DFT results

Mg2RhCu3 in R-3m, (21-31)-oriented surface
functional: r2SCAN+rVV10
surface energy per unit area: 1.7 J m⁻²

hcp scandium, (10-11)-oriented surface
functional: r2SCAN
surface energy per unit area: 1.3 J m⁻²

Ca2InTaO6 in P21/c, (11-3)-oriented surface
functional: r2SCAN
surface energy per unit area: 1.4 J m⁻²

YInSe3 in Pnma, (001)-oriented surface
functional: r2SCAN+rVV10
surface energy per unit area: 0.4 J m⁻²

beta-Ga2Se3 in Cc, (100) surface
functional: r2SCAN
remark: may be polar
surface energy per unit area: 0.5 J m⁻²

Sr2InRuO6 in C2/m, (001)-oriented surface
functional: r2SCAN
surface energy per unit area: 1.5 J m⁻²

Co14Cu in P42/mnm, (110)-oriented surface
functional: r2SCAN
surface energy per unit area: 2.3 J m⁻²

Cu3VTe2Se2 in Cmm2, (110) surface
functional: r2SCAN+rVV10
surface energy per unit area: 0.6 J m⁻²

anti-Th3P4-type La4Sb3, (332)-oriented surface
functional: PBEsol
surface energy per unit area: 1.0 J m⁻²

Mg4PdGa3 in Pmm2, (111)-oriented surface
functional: r2SCAN
surface energy per unit area: 0.8 J m⁻²

Ge3As2Te6 in R-3m, (0001)-oriented surface
functional: r2SCAN+rVV10
surface energy per unit area: 0.2 J m⁻²

Ti2Ge in I4/mcm, (312)-oriented surface
functional: r2SCAN
surface energy per unit area: 2.0 J m⁻²

Ti6PdGaN2 in Fm-3m, (110)-oriented surface
functional: r2SCAN
surface energy per unit area: 2.3 J m⁻²

NbNiAs in Pnma, (101)-oriented surface, no spin
functional: r2SCAN
surface energy per unit area: 1.7 J m⁻²

ZnGa2S4 in P-42m, (110) surface
functional: r2SCAN
surface energy per unit area: 0.7 J m⁻²

Mn2FeGe3 in Cmmm, (110)-oriented surface
functional: r2SCAN
surface energy per unit area: 1.3 J m⁻²

Fe3Ni3B2 in P21, (10-3)-oriented surface
functional: r2SCAN
surface energy per unit area: 2.5 J m⁻²

BiCu2O4 in I41/a, (110)-oriented surface
functional: r2SCAN+rVV10
surface energy per unit area: 1.1 J m⁻²

AgMgGaTe3 in Cc, (110)-oriented surface
functional: r2SCAN+rVV10
surface energy per unit area: 0.5 J m⁻²

orthorhombic copper germanide, (100)-oriented surface
functional: r2SCAN
surface energy per unit area: 1.1 J m⁻²

Hf2NbGe2 in P4/mbm, (211)-oriented surface
functional: r2SCAN+rVV10
surface energy per unit area: 2.2 J m⁻²

Nb6Pd7 in R-3m, (01-15) surface
functional: r2SCAN
remark: perhaps lowered by a distortion
surface energy per unit area: 1.8 J m⁻²

WSi15N32 in R-3, (13-41)-oriented surface
functional: r2SCAN
surface energy per unit area: 2.7 J m⁻²

Zr3Cd3O in Fd-3m, (111)-oriented surface
functional: r2SCAN
surface energy per unit area: 1.2 J m⁻²

CaSc4Au5 in P4/mmm, (111) surface
functional: r2SCAN
surface energy per unit area: 1.2 J m⁻²

Nb14S5 in Pnma, (103)-oriented surface
functional: PBEsol
surface energy per unit area: 1.9 J m⁻²

GeAs4S8 in F-43m, (100)-oriented surface
functional: r2SCAN+rVV10
surface energy per unit area: 0.2 J m⁻²

Pd3S2 in R32, (10-14)-oriented surface
functional: r2SCAN
surface energy per unit area: 0.6 J m⁻²

YHf3N4 in R-3m, (0001)-oriented surface
functional: r2SCAN
surface energy per unit area: 2.2 J m⁻²

Ti6BN3 in P21/m, (10-1)-oriented surface
functional: r2SCAN
surface energy per unit area: 2.3 J m⁻²

CrB-type HfAl in Cmcm, (130)-oriented surface
functional: PBEsol
surface energy per unit area: 2.0 J m⁻²

TbLu in P-6m2, (0001)-oriented surface
functional: r2SCAN
surface energy per unit area: 1.1 J m⁻²